Relaxed structures from a DFT study of the reaction O-Ge(OMe)3* + Sb(SiMe3)3 → O-Ge(OMe)2(Sb(SiMe3)2)* + SiMe3(OMe) (ligand swap with a co-reactant; following O-H* + Ge(OMe)4 → O-Ge(OMe)3* + MeOH; the grafted Ge is bonded to one O of the surface) on α-cristobalite SiO2(101) with 4.9 single silanols per nm²

They can include metastable forms and reference structures, such as a clean host or a free molecule. Learned potentials proposed many of the starting structures, and made any amorphous part.

A molecule (C4GeH12O4), relaxed in r2SCAN+rVV10:
21
C4GeH12O4
Ge 0.005 0.002 -0.001
C -1.378 -0.348 2.325
O -0.544 -0.972 1.349
H -1.603 -1.099 3.082
H -0.874 0.498 2.799
H -2.318 -0.001 1.886
C -1.86 -0.553 -1.914
O -1.259 0.47 -1.12
H -1.124 -1.048 -2.551
H -2.354 -1.305 -1.291
H -2.61 -0.072 -2.543
C 2.197 -1.615 -0.171
O 1.153 -0.97 -0.9
H 2.84 -0.89 0.336
H 2.797 -2.169 -0.893
H 1.795 -2.311 0.569
C 1.04 2.516 -0.24
O 0.669 1.479 0.669
H 1.836 2.19 -0.915
H 0.186 2.849 -0.833
H 1.406 3.35 0.359

A slab (C3GeH24O67Si32), relaxed in r2SCAN+rVV10 with the first 40 atoms held:
127
Lattice="12.8567 0 0 -2.0524 12.6918 0 0 0 25" pbc="T T F"
H 7.08 2.814 6
H 3.353 5.987 6
H -0.375 9.16 6
H 8.755 12.333 6
H 1.73 0.184 6.474
H 10.859 3.357 6.474
H 7.132 6.53 6.474
H 3.405 9.703 6.474
O 5.86 1.102 7.332
O 2.133 4.275 7.332
O 11.262 7.448 7.332
O 7.535 10.621 7.332
Si 6.589 2.542 7.355
Si 2.862 5.715 7.355
Si -0.866 8.888 7.355
Si 8.264 12.061 7.355
Si 2.254 0.295 7.843
O 9.267 0.518 7.774
Si 11.383 3.467 7.843
O 5.539 3.691 7.774
Si 7.656 6.64 7.843
O 1.812 6.864 7.774
Si 3.929 9.813 7.843
O 10.941 10.037 7.774
O 0 2.816 7.898
O 9.129 5.989 7.898
O 5.402 9.162 7.898
O 1.675 12.335 7.898
Si 5.232 0.017 8.345
O 2.383 1.84 8.29
Si 1.505 3.19 8.345
O 11.512 5.013 8.29
Si 10.634 6.363 8.345
O 7.785 8.186 8.29
Si 6.907 9.536 8.345
O 4.058 11.358 8.29
O 7.806 2.577 8.414
O 4.078 5.75 8.414
O 0.351 8.923 8.414
O 9.481 12.096 8.414
Si 9.109 1.721 8.847
Si 5.379 4.89 8.849
Si 10.774 11.237 8.848
O 10.407 2.679 8.863
O 6.679 5.849 8.863
Si 1.651 8.067 8.858
O 2.955 9.02 8.863
O -0.775 12.187 8.866
O 5.238 0.646 9.832
O 1.54 3.828 9.825
O 10.667 7.011 9.821
O 6.916 10.169 9.829
O 8.946 1.145 10.348
O 5.206 4.285 10.337
O 10.511 10.657 10.33
O 1.473 7.519 10.371
O 0.124 2.139 11.243
O 9.198 5.355 11.222
Si 4.597 0.403 11.293
Si 0.888 3.566 11.272
Si 9.998 6.762 11.26
O 5.485 8.545 11.312
Si 6.283 9.951 11.293
O 1.787 11.667 11.29
O 3.584 1.609 11.649
O -0.146 4.763 11.607
O 8.983 7.965 11.609
O 5.291 11.177 11.639
Si 11.073 10.829 11.836
Si 9.453 1.381 11.867
Si 5.691 4.514 11.864
Si 1.943 7.702 11.913
O -0.317 10.176 11.918
O 10.91 0.749 12.131
O 7.163 3.902 12.131
O 3.417 7.088 12.147
O 9.576 2.95 12.224
O 5.806 6.086 12.197
O -1.634 12.388 12.232
O 5.79 0.457 12.39
Si 12.469 1.085 12.371
O 2.042 3.596 12.404
Si 8.707 4.303 12.356
O 11.158 6.755 12.39
Si 4.967 7.451 12.396
O 2.041 9.253 12.36
O 7.469 9.978 12.391
Si 1.17 10.621 12.375
Si -0.377 5.892 12.745
O 8.386 0.647 12.833
Si 3.37 2.749 12.786
O 4.65 3.744 12.832
O 0.895 6.884 12.841
Si 8.77 9.092 12.754
O 10.063 10.057 12.842
Si 5.078 12.323 12.754
O -0.149 1.74 13.844
O 8.929 4.968 13.83
O 1.136 11.345 13.807
O 5.179 8.016 13.903
H 0.751 1.665 14.193
O 3.048 2.111 14.237
H 9.841 4.948 14.152
O -0.736 5.177 14.166
H 6.092 8.179 14.173
O 8.407 8.379 14.174
O 4.899 11.635 14.207
H -0.328 4.322 14.343
H 8.761 7.496 14.327
H 6.643 2.179 14.536
H 1.657 11.08 14.591
H 3.704 1.524 14.654
H 3.695 9.183 15.36
O 5.265 0.939 15.524
C 6.116 2.105 15.492
H 5.467 2.972 15.6
Ge 4.029 12.082 15.657
O 2.71 10.955 15.923
H 6.969 12.555 16.019
H 2.142 9.015 16.211
C 3.073 9.578 16.166
H 6.833 2.083 16.315
H 6.704 10.817 16.259
C 6.554 11.806 16.697
O 5.168 12.054 16.976
H 3.594 9.49 17.12
H 7.074 11.859 17.653

A slab (C3GeH24O67Si32), relaxed in r2SCAN+rVV10 with the first 40 atoms held:
127
Lattice="12.8567 0 0 -2.0524 12.6918 0 0 0 25" pbc="T T F"
H 7.08 2.814 6
H 3.353 5.987 6
H -0.375 9.16 6
H 8.755 12.333 6
H 1.73 0.184 6.474
H 10.859 3.357 6.474
H 7.132 6.53 6.474
H 3.405 9.703 6.474
O 5.86 1.102 7.332
O 2.133 4.275 7.332
O 11.262 7.448 7.332
O 7.535 10.621 7.332
Si 6.589 2.542 7.355
Si 2.862 5.715 7.355
Si -0.866 8.888 7.355
Si 8.264 12.061 7.355
Si 2.254 0.295 7.843
O 9.267 0.518 7.774
Si 11.383 3.467 7.843
O 5.539 3.691 7.774
Si 7.656 6.64 7.843
O 1.812 6.864 7.774
Si 3.929 9.813 7.843
O 10.941 10.037 7.774
O 0 2.816 7.898
O 9.129 5.989 7.898
O 5.402 9.162 7.898
O 1.675 12.335 7.898
Si 5.232 0.017 8.345
O 2.383 1.84 8.29
Si 1.505 3.19 8.345
O 11.512 5.013 8.29
Si 10.634 6.363 8.345
O 7.785 8.186 8.29
Si 6.907 9.536 8.345
O 4.058 11.358 8.29
O 7.806 2.577 8.414
O 4.078 5.75 8.414
O 0.351 8.923 8.414
O 9.481 12.096 8.414
Si 10.772 11.237 8.845
Si 9.11 1.721 8.851
O 10.408 2.68 8.862
Si 5.378 4.891 8.852
O 6.68 5.847 8.864
Si 1.651 8.066 8.854
O 2.953 9.021 8.865
O -0.773 12.183 8.868
O 5.252 0.629 9.844
O 1.533 3.835 9.819
O 10.682 7.01 9.82
O 6.918 10.171 9.828
O 5.188 4.301 10.345
O 10.486 10.659 10.324
O 8.959 1.153 10.354
O 1.467 7.505 10.362
O 0.16 2.104 11.237
O 9.232 5.317 11.194
Si 4.623 0.365 11.309
Si 0.897 3.547 11.266
Si 10.014 6.733 11.254
O 5.501 8.503 11.271
Si 6.284 9.923 11.289
O 1.774 11.642 11.255
O -0.153 4.723 11.622
O 8.984 7.923 11.601
O 3.61 1.567 11.685
O 5.28 11.124 11.666
Si 11.045 10.809 11.83
Si 9.447 1.367 11.885
Si 5.689 4.504 11.873
Si 1.941 7.676 11.901
O -0.345 10.14 11.885
O 10.918 0.754 12.146
O 7.169 3.9 12.092
O 3.419 7.083 12.137
O 5.799 6.07 12.242
O 9.568 2.934 12.266
Si 8.708 4.294 12.343
O 2.018 9.232 12.349
Si 1.143 10.59 12.308
O -1.645 12.357 12.258
O 5.775 0.343 12.441
Si 12.479 1.074 12.377
O 2.071 3.597 12.371
O 11.17 6.734 12.386
Si 4.97 7.448 12.385
O 7.471 9.925 12.388
O 8.382 0.614 12.824
Si 3.377 2.734 12.79
O 4.666 3.713 12.844
Si -0.374 5.863 12.751
O 0.902 6.856 12.837
Si 8.768 9.04 12.754
O 10.056 10.02 12.841
Si 5.099 12.257 12.819
O -0.109 1.744 13.84
O 8.906 5.018 13.797
O 1.092 11.309 13.751
O 5.161 8.077 13.87
H 0.822 1.778 14.115
O 2.971 2.131 14.235
H 9.8 4.963 14.161
O -0.719 5.162 14.182
H 8.677 7.374 14.239
H 6.068 8.248 14.157
O 8.439 8.306 14.17
H -0.359 4.282 14.335
O 5.061 11.644 14.305
H 4.469 10.923 14.57
H 3.539 1.475 14.692
H 2.184 8.379 15.015
H -1.239 10.684 15.203
Ge 1.704 11.281 15.374
O 4.322 0.238 15.588
O 3.057 10.196 15.604
C 2.75 8.805 15.847
H 3.7 8.285 15.923
H -1.019 12.276 15.97
C -0.918 11.196 16.113
H 6.208 0.093 16.457
O 0.425 10.832 16.47
C 5.239 0.551 16.651
H 5.345 1.634 16.664
H 2.179 8.7 16.77
H -1.556 10.888 16.939
H 4.848 0.219 17.616

A slab (C3GeH24O67Si32), relaxed in r2SCAN+rVV10 with the first 40 atoms held:
127
Lattice="12.8567 0 0 -2.0524 12.6918 0 0 0 25" pbc="T T F"
H 7.08 2.814 6
H 3.353 5.987 6
H -0.375 9.16 6
H 8.755 12.333 6
H 1.73 0.184 6.474
H 10.859 3.357 6.474
H 7.132 6.53 6.474
H 3.405 9.703 6.474
O 5.86 1.102 7.332
O 2.133 4.275 7.332
O 11.262 7.448 7.332
O 7.535 10.621 7.332
Si 6.589 2.542 7.355
Si 2.862 5.715 7.355
Si -0.866 8.888 7.355
Si 8.264 12.061 7.355
Si 2.254 0.295 7.843
O 9.267 0.518 7.774
Si 11.383 3.467 7.843
O 5.539 3.691 7.774
Si 7.656 6.64 7.843
O 1.812 6.864 7.774
Si 3.929 9.813 7.843
O 10.941 10.037 7.774
O 0 2.816 7.898
O 9.129 5.989 7.898
O 5.402 9.162 7.898
O 1.675 12.335 7.898
Si 5.232 0.017 8.345
O 2.383 1.84 8.29
Si 1.505 3.19 8.345
O 11.512 5.013 8.29
Si 10.634 6.363 8.345
O 7.785 8.186 8.29
Si 6.907 9.536 8.345
O 4.058 11.358 8.29
O 7.806 2.577 8.414
O 4.078 5.75 8.414
O 0.351 8.923 8.414
O 9.481 12.096 8.414
Si 9.109 1.721 8.847
Si 5.379 4.89 8.849
Si 10.773 11.237 8.848
O 10.407 2.68 8.863
O 6.679 5.849 8.864
Si 1.651 8.067 8.859
O 2.955 9.02 8.863
O -0.774 12.186 8.866
O 5.245 0.64 9.836
O 1.541 3.83 9.823
O 10.674 7.008 9.821
O 6.909 10.171 9.83
O 8.946 1.146 10.347
O 5.204 4.283 10.336
O 10.502 10.659 10.329
O 1.473 7.52 10.372
O 0.133 2.125 11.231
O 9.199 5.348 11.213
Si 4.603 0.388 11.296
Si 0.889 3.556 11.267
Si 10.002 6.754 11.258
O 5.49 8.532 11.308
Si 6.287 9.941 11.298
O 1.793 11.651 11.28
O -0.151 4.746 11.606
O 8.987 7.956 11.601
O 3.588 1.592 11.656
O 5.293 11.156 11.671
Si 11.068 10.822 11.835
Si 9.455 1.38 11.865
Si 5.69 4.506 11.863
Si 1.94 7.696 11.916
O -0.321 10.168 11.9
O 10.912 0.749 12.125
O 7.164 3.895 12.126
O 3.416 7.086 12.148
O 9.578 2.949 12.226
O 5.803 6.076 12.202
O -1.637 12.379 12.24
O 5.786 0.431 12.405
Si 12.472 1.08 12.366
O 2.045 3.589 12.395
Si 8.707 4.3 12.35
O 11.158 6.741 12.39
Si 4.968 7.444 12.395
O 2.031 9.245 12.373
O 7.477 9.962 12.391
Si 1.162 10.614 12.365
Si -0.378 5.876 12.745
O 8.385 0.648 12.828
Si 3.369 2.74 12.783
O 4.652 3.731 12.83
O 0.894 6.869 12.839
Si 8.775 9.075 12.755
O 10.067 10.042 12.843
Si 5.086 12.316 12.773
O -0.143 1.753 13.832
O 8.924 4.975 13.822
O 1.111 11.354 13.79
O 5.176 8.014 13.9
H 9.835 4.949 14.149
H 0.755 1.676 14.183
O 3.038 2.111 14.237
O -0.731 5.156 14.165
H 6.085 8.198 14.175
O 8.418 8.346 14.167
O 4.925 11.654 14.244
H -0.356 4.28 14.314
H 8.741 7.447 14.291
H 6.605 2.143 14.473
H 1.628 11.1 14.58
H 3.686 1.517 14.655
H 3.614 9.213 15.154
C 6.099 2.103 15.441
O 5.241 0.944 15.528
H 5.459 2.978 15.537
Ge 4.007 12.082 15.655
O 2.684 10.946 15.901
C 3.042 9.55 16.018
H 2.108 8.994 16.08
H 6.84 2.102 16.243
H 3.623 9.383 16.928
O 5.144 12.045 16.979
C 4.623 12.294 18.287
H 6.206 0.588 18.355
H 3.89 11.537 18.578
H 5.465 12.256 18.976

A slab (C3GeH24O67Si32), relaxed in r2SCAN+rVV10 with the first 40 atoms held:
127
Lattice="12.8567 0 0 -2.0524 12.6918 0 0 0 25" pbc="T T F"
H 7.08 2.814 6
H 3.353 5.987 6
H -0.375 9.16 6
H 8.755 12.333 6
H 1.73 0.184 6.474
H 10.859 3.357 6.474
H 7.132 6.53 6.474
H 3.405 9.703 6.474
O 5.86 1.102 7.332
O 2.133 4.275 7.332
O 11.262 7.448 7.332
O 7.535 10.621 7.332
Si 6.589 2.542 7.355
Si 2.862 5.715 7.355
Si -0.866 8.888 7.355
Si 8.264 12.061 7.355
Si 2.254 0.294 7.843
O 9.266 0.518 7.774
Si 11.383 3.467 7.843
O 5.539 3.691 7.774
Si 7.656 6.64 7.843
O 1.812 6.864 7.774
Si 3.929 9.813 7.843
O 10.942 10.037 7.774
O 0 2.816 7.898
O 9.129 5.989 7.898
O 5.402 9.162 7.898
O 1.675 12.335 7.898
Si 5.232 0.017 8.345
O 2.383 1.84 8.29
Si 1.505 3.19 8.345
O 11.512 5.013 8.29
Si 10.634 6.363 8.345
O 7.785 8.186 8.29
Si 6.907 9.536 8.345
O 4.058 11.358 8.29
O 7.806 2.577 8.414
O 4.078 5.75 8.414
O 0.351 8.923 8.414
O 9.48 12.096 8.414
Si 10.771 11.237 8.845
Si 9.11 1.72 8.851
O 10.408 2.68 8.862
Si 5.377 4.89 8.853
O 6.679 5.847 8.864
Si 1.651 8.066 8.855
O 2.953 9.021 8.864
O -0.774 12.183 8.868
O 5.253 0.628 9.845
O 1.533 3.836 9.819
O 10.68 7.01 9.82
O 6.919 10.174 9.827
O 5.189 4.299 10.345
O 10.484 10.655 10.322
O 8.96 1.148 10.352
O 1.47 7.506 10.363
O 0.166 2.109 11.243
O 9.234 5.323 11.203
Si 4.629 0.369 11.313
Si 0.901 3.552 11.269
Si 10.017 6.737 11.258
O 5.511 8.507 11.275
Si 6.29 9.929 11.29
O 1.781 11.645 11.269
O -0.148 4.727 11.628
O 8.991 7.928 11.61
O 3.616 1.572 11.688
O 5.284 11.128 11.667
Si 11.053 10.807 11.823
Si 9.456 1.364 11.88
Si 5.696 4.503 11.871
Si 1.95 7.677 11.9
O -0.338 10.135 11.87
O 10.926 0.747 12.137
O 7.175 3.895 12.086
O 3.429 7.084 12.132
O 5.809 6.07 12.234
O -1.631 12.356 12.244
O 9.579 2.932 12.252
Si 8.714 4.289 12.343
Si 1.145 10.586 12.31
O 5.784 0.35 12.444
Si 12.487 1.069 12.375
O 2.078 3.603 12.371
O 11.176 6.739 12.388
Si 4.98 7.447 12.384
O 2.027 9.233 12.351
O 7.48 9.938 12.385
O 8.392 0.617 12.824
Si 3.383 2.739 12.792
O 4.672 3.718 12.846
Si -0.367 5.87 12.754
O 0.913 6.857 12.838
Si 8.774 9.051 12.756
O 10.067 10.025 12.843
Si 5.108 12.262 12.82
O -0.106 1.723 13.845
O 8.909 4.995 13.804
O 1.071 11.291 13.762
O 5.171 8.068 13.872
H 0.823 1.756 14.122
O 2.977 2.136 14.237
H 9.801 4.932 14.171
O -0.715 5.179 14.188
H 6.077 8.244 14.156
O 8.434 8.33 14.176
H 8.708 7.411 14.273
O 5.072 11.652 14.307
H -0.313 4.323 14.372
H 4.474 10.937 14.58
H 3.539 1.471 14.688
H 2.335 8.318 15.039
H -1.236 10.936 15.296
Ge 1.717 11.264 15.37
O 4.312 0.23 15.582
O 3.091 10.2 15.574
C 2.833 8.812 15.877
H 3.8 8.343 16.032
C -0.856 11.265 16.265
H -0.9 12.357 16.317
H 6.216 0.152 16.418
O 0.477 10.785 16.497
C 5.227 0.55 16.644
H 5.273 1.636 16.703
H 2.218 8.727 16.773
H -1.48 10.847 17.053
H 4.871 0.157 17.6

A slab (C3GeH24O67Si32), relaxed in r2SCAN+rVV10 with the first 40 atoms held:
127
Lattice="12.8567 0 0 -2.0524 12.6918 0 0 0 30" pbc="T T F"
H 7.08 2.814 6
H 3.353 5.987 6
H -0.375 9.16 6
H 8.755 12.333 6
H 1.73 0.184 6.474
H 10.859 3.357 6.474
H 7.132 6.53 6.474
H 3.405 9.703 6.474
O 5.86 1.102 7.332
O 2.133 4.275 7.332
O 11.262 7.448 7.332
O 7.535 10.621 7.332
Si 6.589 2.542 7.355
Si 2.862 5.715 7.355
Si -0.866 8.888 7.355
Si 8.264 12.061 7.355
Si 2.254 0.295 7.843
O 9.267 0.518 7.774
Si 11.383 3.467 7.843
O 5.539 3.691 7.774
Si 7.656 6.64 7.843
O 1.812 6.864 7.774
Si 3.929 9.813 7.843
O 10.941 10.037 7.774
O 0 2.816 7.898
O 9.129 5.989 7.898
O 5.402 9.162 7.898
O 1.675 12.335 7.898
Si 5.232 0.017 8.345
O 2.383 1.84 8.29
Si 1.505 3.19 8.345
O 11.512 5.013 8.29
Si 10.634 6.363 8.345
O 7.785 8.186 8.29
Si 6.907 9.536 8.345
O 4.058 11.358 8.29
O 7.806 2.577 8.414
O 4.078 5.75 8.414
O 0.351 8.923 8.414
O 9.481 12.096 8.414
Si 9.109 1.721 8.847
Si 5.379 4.891 8.849
Si 10.774 11.236 8.848
O 10.407 2.679 8.863
O 6.679 5.849 8.864
Si 1.651 8.067 8.858
O 2.955 9.02 8.863
O -0.774 12.187 8.866
O 5.239 0.645 9.832
O 1.539 3.829 9.825
O 10.667 7.011 9.821
O 6.916 10.169 9.829
O 8.947 1.144 10.348
O 5.205 4.286 10.337
O 10.511 10.656 10.33
O 1.472 7.518 10.37
O 0.124 2.138 11.243
O 9.197 5.355 11.221
Si 4.597 0.402 11.293
Si 0.888 3.566 11.272
Si 9.998 6.761 11.26
O 5.485 8.542 11.31
Si 6.283 9.95 11.293
O 1.785 11.666 11.288
O 3.584 1.608 11.648
O -0.147 4.762 11.607
O 8.983 7.964 11.609
O 5.29 11.174 11.641
Si 11.073 10.829 11.837
Si 9.453 1.381 11.867
Si 5.69 4.513 11.865
Si 1.943 7.702 11.912
O -0.317 10.175 11.92
O 10.91 0.749 12.132
O 7.163 3.901 12.13
O 3.417 7.087 12.144
O 9.575 2.95 12.224
O 5.805 6.084 12.199
O -1.634 12.387 12.231
O 5.789 0.454 12.391
Si 12.47 1.084 12.371
O 2.043 3.596 12.402
Si 8.707 4.303 12.355
O 11.157 6.754 12.389
Si 4.966 7.45 12.395
O 2.041 9.253 12.359
O 7.469 9.975 12.392
Si 1.171 10.62 12.373
Si -0.377 5.892 12.745
O 8.386 0.646 12.832
Si 3.369 2.748 12.785
O 4.649 3.742 12.831
O 0.894 6.884 12.84
Si 8.77 9.09 12.754
O 10.062 10.058 12.842
Si 5.078 12.321 12.756
O -0.146 1.74 13.844
O 8.927 4.969 13.829
O 1.143 11.349 13.804
O 5.175 8.018 13.902
H 0.755 1.667 14.19
O 3.044 2.109 14.235
H 9.84 4.947 14.152
O -0.737 5.177 14.167
H 6.088 8.184 14.174
O 8.409 8.376 14.175
O 4.902 11.634 14.21
H -0.327 4.324 14.346
H 8.756 7.49 14.323
H 6.635 2.171 14.531
H 1.655 11.072 14.59
H 3.697 1.518 14.652
H 3.685 9.167 15.368
O 5.259 0.934 15.522
C 6.108 2.1 15.486
H 5.459 2.967 15.591
Ge 4.028 12.079 15.658
O 2.714 10.946 15.926
H 6.963 12.566 16.022
C 3.082 9.573 16.182
H 6.826 2.082 16.309
H 2.152 9.012 16.258
H 6.713 10.828 16.281
C 6.553 11.821 16.707
O 5.164 12.058 16.98
H 3.625 9.501 17.125
H 7.069 11.89 17.664

A slab (C12GeH51O67SbSi35), relaxed in r2SCAN+rVV10 with the first 40 atoms held:
167
Lattice="12.8567 0 0 -2.0524 12.6918 0 0 0 30" pbc="T T F"
H 7.08 2.814 6
H 3.353 5.987 6
H -0.375 9.16 6
H 8.755 12.333 6
H 1.73 0.184 6.474
H 10.859 3.357 6.474
H 7.132 6.53 6.474
H 3.405 9.703 6.474
O 5.86 1.102 7.332
O 2.133 4.275 7.332
O 11.262 7.448 7.332
O 7.535 10.621 7.332
Si 6.589 2.542 7.355
Si 2.862 5.715 7.355
Si -0.866 8.888 7.355
Si 8.264 12.061 7.355
Si 2.254 0.295 7.843
O 9.267 0.518 7.774
Si 11.383 3.467 7.843
O 5.539 3.691 7.774
Si 7.656 6.64 7.843
O 1.812 6.864 7.774
Si 3.929 9.813 7.843
O 10.941 10.037 7.774
O 0 2.816 7.898
O 9.129 5.989 7.898
O 5.402 9.162 7.898
O 1.675 12.335 7.898
Si 5.232 0.017 8.345
O 2.383 1.84 8.29
Si 1.505 3.19 8.345
O 11.512 5.013 8.29
Si 10.634 6.363 8.345
O 7.785 8.186 8.29
Si 6.907 9.536 8.345
O 4.058 11.358 8.29
O 7.806 2.577 8.414
O 4.078 5.75 8.414
O 0.351 8.923 8.414
O 9.481 12.096 8.414
Si 9.108 1.72 8.85
Si 10.773 11.236 8.843
O 10.408 2.678 8.863
Si 5.379 4.89 8.85
O 6.679 5.849 8.864
Si 1.651 8.067 8.858
O 2.955 9.02 8.863
O -0.775 12.186 8.867
O 5.25 0.648 9.833
O 1.522 3.841 9.821
O 10.672 7.014 9.817
O 6.918 10.17 9.832
O 5.207 4.28 10.338
O 10.498 10.632 10.311
O 8.946 1.144 10.351
O 1.479 7.517 10.371
O 0.17 2.109 11.236
O 9.254 5.302 11.204
Si 4.624 0.373 11.296
Si 0.903 3.554 11.28
Si 10.018 6.729 11.256
O 5.536 8.5 11.3
Si 6.312 9.919 11.303
O 1.824 11.631 11.251
O 8.969 7.898 11.62
O 3.599 1.559 11.682
O -0.143 4.724 11.669
O 5.304 11.115 11.697
O -0.293 10.135 11.848
Si 11.092 10.784 11.804
Si 9.474 1.349 11.869
Si 5.713 4.482 11.862
Si 1.965 7.688 11.91
O 10.939 0.72 12.097
O 7.193 3.878 12.102
O 3.442 7.077 12.129
O 5.824 6.049 12.218
O -1.616 12.338 12.209
Si 12.5 1.046 12.347
O 9.595 2.911 12.259
Si 8.736 4.273 12.348
Si 1.18 10.6 12.332
O 5.815 0.41 12.396
O 2.089 3.599 12.374
O 11.183 6.752 12.374
Si 4.995 7.422 12.388
O 2.058 9.237 12.371
O 7.509 9.943 12.393
O 8.42 0.596 12.837
Si 3.388 2.727 12.79
O 4.69 3.694 12.834
Si -0.363 5.892 12.771
O 0.929 6.861 12.844
Si 8.8 9.042 12.753
O 10.109 9.987 12.816
Si 5.101 12.285 12.79
O 1.099 11.363 13.743
O -0.118 1.675 13.825
O 8.941 4.972 13.811
O 5.197 8.002 13.891
H 9.85 4.95 14.146
H 0.786 1.639 14.174
O 3.011 2.142 14.248
O -0.768 5.271 14.219
H 6.105 8.176 14.17
O 8.463 8.342 14.189
H 8.737 7.423 14.29
O 4.923 11.642 14.267
H 6.685 2.093 14.646
H -0.238 4.575 14.622
H 1.57 11.093 14.558
H 3.595 1.503 14.694
H 10.026 11.952 14.654
H 3.563 9.162 15.015
H -0.676 9.828 15.076
H 8.782 10.959 15.414
O 5.193 0.886 15.501
C 6.059 2.038 15.542
H 5.415 2.915 15.569
C 9.562 11.702 15.606
Ge 3.934 12.022 15.662
H 10.956 8.758 15.769
O 2.631 10.858 15.84
C 3.016 9.466 15.907
H 12.239 2.765 15.969
H 2.093 8.893 15.985
C -1.17 9.537 16.006
H 9.093 12.611 15.989
H 1 3.474 16.123
H 6.747 12.663 16.266
H 6.685 2.02 16.437
H 6.666 10.911 16.512
C 0.081 3.229 16.667
H -0.419 9.109 16.673
H 3.628 9.287 16.794
Si 10.833 11.011 16.792
C 6.367 11.877 16.923
H -0.36 4.157 17.046
Sb 1.856 0.108 17.138
O 4.946 11.956 17.082
H 6.803 11.996 17.915
Si 0.493 2.074 18.095
H 9.177 9.714 18.074
H 11.083 1.065 18.276
H 1.833 9.985 18.345
C 9.952 10.438 18.35
H 2.513 3.348 18.788
H 9.469 11.264 18.875
H 5.075 0.052 18.987
C 11.752 1.597 18.957
H 0.278 9.495 19.025
H 10.631 9.946 19.049
C 1.157 10.122 19.19
H 11.228 2.492 19.308
C 1.585 3.043 19.278
Si 0.707 11.932 19.389
H 1.066 3.95 19.603
C 4.325 0.203 19.768
H 11.935 0.952 19.819
H 4.133 1.275 19.844
H 1.663 9.759 20.091
H 1.851 2.473 20.169
H -1.408 11.547 20.66
H 2.706 12.563 20.716
C -0.478 12.089 20.839
H 1.318 0.435 21.055
H -0.012 11.669 21.736
